| Crystal | Space group | Case | Method | Remark | Specific surface energy [J/m^2] |
|---|---|---|---|---|---|
| BaSbAsO₆(112̄0) | P312 | slab thickness = 7.7 Å | r2SCAN+rVV10 | doubtful: it includes the strain energy of another functional's geometry | 1.13 |
| ordered Hg₀.₅Zn₀.₅Se(100) | Pna2₁ | slab thickness = 3.6 Å | BLYP+D3 | doubtful: it includes the strain energy of another functional's geometry | 0.47 |
| Sc4PS4 | I4/m | (110) surface, 17.3 Å film | MACE-MPA-0 (machine-learned potential) | - | 0.93 |
| anti-CdCl2-type Cs2O | R-3m | (11-20) surface, 8.3 Å film | DFT (PBEsol) | - | 0.19 |
| ordered Mg₀.₂Cd₀.₂Zn₀.₆Te(112̄0) | R3m | slab thickness = 6.6 Å | PET-OMat-S+D3(BJ) (machine-learned potential) | - | 0.43 |
| diiron silicide(101) | P4/mmm | slab thickness = 10.5 Å | DFT (PBEsol) | - | 2.99 |
| molybdenum palladium nitride (Mo₃Pd₂N) | P4₁32 | (001) facet, slab thickness = 6.8 Å | r2SCAN+SOC | doubtful: it includes the strain energy of another functional's geometry | 2.72 |
| molybdenum dinitride(112̄0) | P6̄m2 | slab thickness = 11.5 Å | DFT-LDA | doubtful: it includes the strain energy of another functional's geometry | 3.69 |
| TaMnFeSn intermetallic | F4̄3m | (110) facet, slab thickness = 10.7 Å | DFT (PBEsol) | doubtful | 2.19 |
| calcium hafnium vanadium oxide (CaHfV₂O₈) | I4̄m2 | (100) facet, slab thickness = 3.5 Å | DFT (PBEsol) | - | 0.66 |
| Ta₂MnFe intermetallic | Fm3̄m | (110) facet, slab thickness = 6.4 Å | DFT (PBEsol) | - | 2.88 |
| ordered Sc₀.₅Al₀.₅N(112̄0) | P3m1 | slab thickness = 8.3 Å | SCAN | doubtful: it includes the strain energy of another functional's geometry | 1.61 |
| Cs₂RuO₂Cl₄(100) | I4/mmm | slab thickness = 10.9 Å | r2SCAN meta-GGA | - | 0.12 |
| Zr₂CrZn intermetallic | P4/mmm | (110) facet, slab thickness = 6.9 Å | r2SCAN meta-GGA | doubtful: the reference from which the result counts may be unsound | 1.45 |
| RhNi₂Al₃ intermetallic | P4/mmm | (101) facet, slab thickness = 13.8 Å | HSE06 hybrid DFT | doubtful: it includes the strain energy of another functional's geometry | 2.35 |
| RuNi₂Cu₂ intermetallic | R3̄m | (101̄1) facet, slab thickness = 8.8 Å | HSE06 hybrid DFT | doubtful: it includes the strain energy of another functional's geometry | 2.19 |
| Ag₂CuZn₃ intermetallic | Cmmm | (010) facet, slab thickness = 19.0 Å | PET-OMat-S (machine-learned potential) | - | 0.92 |
| Zr₆PtPd intermetallic | I4/mmm | (100) facet, slab thickness = 9.3 Å | r2SCAN+D3(BJ)-ATM | doubtful: it includes the strain energy of another functional's geometry | 1.86 |
| ilmenite-type zinc metastannate(101̄1) | - | slab thickness = 13.1 Å | DFT (PBEsol) | - | 1.72 |
| Li2SrSnSe4 | I-42m | (100) surface, 3.5 Å film | HSE06 hybrid DFT | - | 0.32 |
| strontium zinc arsenide (SrZn₂As₂) | I4/mmm | (100) facet, slab thickness = 8.0 Å | DFT (PBEsol) | - | 0.81 |
| RbAuTe | P63/mmc | (11-20) surface, 4.7 Å film | HSE06 hybrid DFT | doubtful: it includes the strain energy of another functional's geometry | 0.12 |
| gallium aluminum oxide (Ga₂Al₃O₈) | C2/m | (100) facet, slab thickness = 9.0 Å | MACE-MPA-0 (machine-learned potential) | - | 0.79 |
| CdHgZnS3 | P21 | (100) surface, 6.0 Å film | SevenNet-0 (machine-learned potential) | - | 0.27 |
| ScHfSn intermetallic | P4/nmm | (100) facet, slab thickness = 10.5 Å | HISS | doubtful: it includes the strain energy of another functional's geometry | 1.76 |
| ordered Ga₂Se₁.₅Te₁.₅(010) | Cm | slab thickness = 8.1 Å | r2SCAN meta-GGA | - | 0.32 |
| ordered FeGe₀.₅Si₀.₅(110) | P4/mmm | slab thickness = 5.9 Å | DFT (PBEsol) | - | 1.66 |
| AgCuAu2Sn2 | Cmme | (110) surface, 5.3 Å film | HSE06 hybrid DFT | doubtful: it includes the strain energy of another functional's geometry | 0.58 |
| Ti₄FeNi intermetallic | P4/mmm | (101) facet, slab thickness = 11.3 Å | r2SCAN meta-GGA | - | 2.46 |
| hafnium zirconium carbide (HfZr₂C₃) | P3̄m1 | (101̄0) facet, slab thickness = 14.2 Å | DFT-LDA | doubtful: it includes the strain energy of another functional's geometry | 4.05 |
| ordered Cd₀.₅Hg₀.₅S₀.₂₅Te₀.₇₅(010) | Cm | slab thickness = 4.5 Å | PET-OMAD-S (machine-learned potential) | - | 0.17 |
| Nb₃W₂Mo₄ intermetallic | P3̄m1 | (101̄0) facet, slab thickness = 11.7 Å | PET-MAD-S 1.6 (machine-learned potential) | - | 3.11 |